DFT results

Task: estimate the r2SCAN meta-GGA result for Fe6BP in P21/m.
Answer: ΔEf -0.2 eV/atom